ordered Zr$_{0.25}$Ti$_{0.75}$Si$_{0.875}$Ge$_{0.125}$ [Cm], neutral Si vacancy (site 4 of 5), simulation box of 32 atoms | r2SCAN+SOC | electronic density of states near the Fermi level (within about 0.4 eV) 0.488 states/eV per atom
Mn2CuGe [P4/mmm], neutral Cu vacancy, 32-atom cell | r2SCAN+rVV10 | electronic density of states near the Fermi level (within about 0.4 eV) 0.618 states/eV per atom | near-E$_F$ spin polarization -34.92 % | total spin magnetic moment of the cell 50.88 Bohr magnetons | maximum site-projected spin moment 3.329 Bohr magnetons